DFT results

SnNi8Mg2Sr3 in C2/m, #12 by DFT (PBE) -> net magnetic moment 0.00 μB/atom
Pb2TiTaO6 in P4/mmm, +0.8% uniaxial strain along [110] by DFT (PBEsol) (remark: doubtful) -> net magnetic moment 0.00 μB/atom
AgFe3V4O12 in R-3, #148 by DFT (r2SCAN) -> net magnetic moment 0.76 μB/atom
MgCoGaO4 in Imma by PBE+U -> net magnetic moment 0.00 μB/atom
rhombohedral FeLaO3, (0001)-layered antiferromagnetic order by optB86b-vdW -> net magnetic moment 0.00 μB/atom; vs measured: FeLaO3 (orthorhombic perovskite, Pnma): saturation moment per atom 0.0088 μB (single crystal, in a saturating field, weak ferromagnetic moment of canted antiferromagnet)
ZrW4Ti3Si8 in Pm, -0.75% uniaxial strain along [100] by DFT-LDA -> net magnetic moment 0.00 μB/atom
fcc CoH by DFT (PBE) -> net magnetic moment 0.63 μB/atom
CrLiPBr in P3m1, #156 by hybrid DFT (HSE06) -> net magnetic moment 0.75 μB/atom
VSnS2Se2, two-dimensional structure by DFT (PBEsol) -> net magnetic moment 0.09 μB/atom
NbMoN2 in P4/mmm, #123, in the unit cell of HfNbN2 by SCAN -> net magnetic moment 0.21 μB/atom
AlScGdN3 in Imm2, #44 by DFT-LDA -> net magnetic moment 1.17 μB/atom
Au3Co3O8 in R32, #155 by AM05 -> net magnetic moment 0.34 μB/atom